First-principles data

Task: estimate the r2SCAN+D3(BJ) result for a two-dimensional crystal of 4H-niobium diselenide (4L) (remark: doubtful: the k-mesh, or the interpolation on it, may be too coarse).
Answer: cleavage energy 0.5 J/m2

Q: What does SevenNet-0+D3(BJ) (machine-learned potential) give for a sheet of Sn3S4Se2 [C2/m] (1 layer)?
A: The cleavage energy is 0.3 J/m2.